Compound  Case  Functional  Remark  Zn 2p3/2 binding energy shift relative to the substrate peak [eV]  Zn 2p3/2 core-level shift excluding final-state screening, relative to the same line of the substrate [eV]
fluorinated wurtzite ZnO(0001), with 5.6 bridging F per nm²  surface Zn atom (bonded to 3 O and F; 1.2 Å below the adsorbate-free surface's top heavy atom; one of 4 alike) beside reacted acetic acid (split into C2H3O2 (on Zn) and H (on F)), coverage 0.92 per nm²  r²SCAN ΔSCF on r²SCAN+rVV10 geometries  its lab check passed, but had no case like this; the slab has an unscreened polarization field; the slab's own field lowers the top's lines by roughly 0.2 eV against the substrate's; other products may be lower  0.46  0.07